First-principles data

bare Pt(111) surface, ordered monolayer of the phosphonic acid C6H6F9O3P (R-PO(OH)2 → RPO3H* + ½ H2, R = 1H,1H,2H,2H-perfluorohexyl)
functional: BEEF-vdW on rev-vdW-DF2 geometries
remark: this kind of calculation missed its lab check
packing density with the lowest energy per molecule (out of 2.5, 3 and 3.75): 3.75 molecules/nm²

amorphous Y$_{2}$Si$_{2}$O$_{7}$ network, reaction Si-O + NH3 → Si-NH2 + H-O of one molecule with one Si-O bond, at one typical 1.64 Å bond of the attacked SiO4 unit, leaving O shared by 1 Si and 2 Y, its other bonds at 121° and 128° to this one
functional: r2SCAN on r2SCAN+rVV10 geometries
remark: barely checked against measurements; a learned potential made the glass; other bonds change too; probably about 0.2 eV too low, to judge by coupled cluster on molecules; the search is unsure in glasses with a metal; the highest of 4 saddles; the H passes by way of another atom; a higher saddle may lie on the way
transition-state energy (relative to the free gas and the empty glass): 2.74 eV

amorphous In-Zn mixed oxide with a molar In-to-Zn ratio of 1:3, Zn atom (neighbours O at 1.96, 2.07 and 2.09 Å; H at 1.67 Å; nearest metal Zn at 2.84 Å; 1.67 Å from the defect) at an O vacancy holding one H (charge -1; as H on metal; the missing O was bonded to 3 In and 1 Zn; nearest metals In at 1.6 Å, In at 2.0 Å, Zn at 2.3 Å, In at 2.7 Å and In at 3.6 Å)
functional: r2SCAN ΔSCF
remark: not checked against measurements; a learned potential made the glass; it may ionize in a larger cell; metals trap two of the electrons, and in HSE06 such forms are almost never as stable as charge +1; without the cell's charged background, about 0.2 eV higher per unit of positive charge
core-level Zn 2p binding-energy shift (relative to its element's mean in the defect-free film): -0.03 eV

gaseous SiFCl2Br, name: bromodichlorofluorosilane
functional: binary-encounter-Bethe (BEB) theory on G0W0 levels//ωB97X-D3(BJ)
remark: this method missed its lab check
peak total electron-impact ionization cross section: 13.6 Å²

a free-standing (111) film of 5 cation layers cut from monoclinic (P21/c) Hf0.5Zr0.5O2, Hf and Zr in alternate planes, with 4 × (O replaced by 2 F) on each face per 49 Å² cell
functional: r2SCAN+rVV10
remark: not checked against measurements
magnitude of the difference between its faces' vacuum levels: 0.01 eV

V_O near the orthorhombic Hf$_{0.5}$Zr$_{0.5}$O$_{2}$(100)/amorphous Al$_{2}$O$_{3}$ interface, 0.8 Å into the orthorhombic Hf0.5Zr0.5O2 from interface 1, total charge +1, reaction: H in the O vacancy → the vacancy + H on a nearby anion
functional: HISS + transition-state theory with a kT/h prefactor
remark: one path at one site in one model; a higher saddle may be missing; the products have a lower arrangement; not checked against measurements
log10 of the zero-point-corrected reverse rate per second (at 125 °C): 5.9
log10 of the zero-point-corrected reverse rate per second (at 400 °C): 9.0

Al–As bond cleavage in Al(OH)$_{2}$(H$_{2}$O)-AsH$_{2}$ (a cluster model of AlAs) by HCl in aqueous solution, explicit solvation by 3 extra waters, 1 molar etchant in preassociated form, direct channel, not via an adduct
functional: PBE0-D3(BJ)/SMD//B3LYP-D4
remark: this method missed its lab check; includes the metal's uptake of water; the metal may hold too few waters
Gibbs energy of the reactant complex relative to the separated reactants (25 °C): -28.5 kJ/mol
Gibbs energy of the first transition state relative to the separated reactants (H transfer, 25 °C): 8.5 kJ/mol
Gibbs energy of the intermediate relative to the separated reactants (with the bond whole and no new group other than water on the metal, 25 °C): -56.7 kJ/mol
Gibbs energy of the second transition state relative to the separated reactants (Al-Cl forms and Al-As breaks, 25 °C): -21.2 kJ/mol
Gibbs energy of the product complex relative to the separated reactants (25 °C): -92.0 kJ/mol

gaseous Sn(hmds)(OH)⁻, doublet, anion of: (bis(trimethylsilyl)amido)(hydroxo)tin
functional: ωB97X-D3(BJ)
Sn-N distance: 2.206 Å
Sn-O distance: 2.077 Å
N-Sn-O angle: 92 degrees